formula & space group & case & method & calculated band gap [eV] \\
\hline
ReMoO5 & Cc, no. 9 & at 2 gigapascals & LDA & 0.00 \\